Computed values

[r2SCAN] monoclinic Cr5Te6Se2 (space group C2/m): Cr 3d PDOS at EF (states/eV/Cr atom) = 0.21, Te 5s PDOS at EF (states/eV/Te atom) = 0.012, Te 5p PDOS at EF (states/eV/Te atom) = 0.37, Se 4p PDOS at EF (states/eV/Se atom) = 0.23